Calculated properties

HfTiPb2O6 (P4/mmm, No. 123)
functional: rSCAN
remark: doubtful: it includes the strain energy of another functional's geometry
formation energy: -2.7 eV/atom

SnGeSeTe (Pmn2_1, No. 31)
functional: optB88-vdW
formation energy: -0.3 eV/atom

CuScSrS3 (Cmcm, No. 63)
functional: BLYP
formation energy: -1.7 eV/atom

B5N2P3 (Imm2, No. 44)
functional: PET-MAD-S 1.6 (machine-learned potential)
formation energy: -0.4 eV/atom

Zr2PbBaO6 (I-42m, No. 121)
functional: GGA-PBE
remark: doubtful: it includes the strain energy of another functional's geometry
formation energy: -2.9 eV/atom

CrCaKO3 (Cmce, No. 64)
functional: PBE+U
formation energy: -2.3 eV/atom

Ti7HfSi8 (Pmmm, No. 47)
functional: GGA-PBEsol
formation energy: -0.6 eV/atom

NbMo5IrPt (Pmm2)
functional: vdW-DF-cx
formation energy: -0.2 eV/atom